Compound & Symmetry & Functional & Result \\
\hline
NaKRbBP$_2$ & C2/m & HSE06 hybrid DFT & theoretical smallest direct gap 2.76 eV; theoretical band gap with SOC 2.59 eV \\
In$_4$CsBr$_5$ & I4/mmm & r2SCAN+rVV10 & theoretical smallest direct gap 1.82 eV \\
monoclinic CaPaRb2S4 & P2/m & r2SCAN+rVV10 & theoretical smallest direct gap 0.71 eV; theoretical band gap with SOC 0.56 eV \\
W$_3$Te$_2$Se$_4$ & P-6m2 & HSE06 hybrid DFT & theoretical smallest direct gap 1.10 eV; theoretical band gap with SOC 0.78 eV; theoretical minimum direct band gap with spin-orbit coupling 0.78 eV \\
ReMgRa$_2$O$_6$ & Fm-3m & HSE06 hybrid DFT & theoretical smallest direct gap 1.25 eV \\
KBrF$_4$ & I4/mcm & GW (G₀W₀@r2SCAN) & theoretical smallest direct gap 7.72 eV; spectral weight of the quasiparticle peak at the VBM 0.81; QP weight at the CBM 0.83; theoretical band gap with SOC 7.66 eV; theoretical minimum direct band gap with spin-orbit coupling 7.69 eV \\
EuKAsO$_4$ & P2$_1$/m & HSE06 hybrid DFT & theoretical smallest direct gap 1.95 eV \\
NpFeAg$_2$O$_6$ & C2/m & HSE06 hybrid DFT & theoretical smallest direct gap 2.06 eV; theoretical band gap with SOC 1.84 eV \\
RuAgCsCl$_6$ & C2 & HSE06 hybrid DFT & theoretical smallest direct gap 1.58 eV \\
ZrNa$_2$Se$_3$ & C2/m & HSE06 hybrid DFT & theoretical smallest direct gap 2.29 eV; theoretical band gap with SOC 1.99 eV; theoretical minimum direct band gap with spin-orbit coupling 2.26 eV \\
ordered Sr$_{2.5}$Ca$_{0.5}$As$_2$ & Immm & HSE06 hybrid DFT & theoretical smallest direct gap 0.14 eV; theoretical band gap with SOC 0.13 eV; theoretical minimum direct band gap with spin-orbit coupling 0.13 eV \\
BeLuNaSe$_3$ & Cmcm & HSE06 hybrid DFT & theoretical smallest direct gap 3.06 eV; theoretical band gap with SOC 2.85 eV; theoretical minimum direct band gap with spin-orbit coupling 2.92 eV \\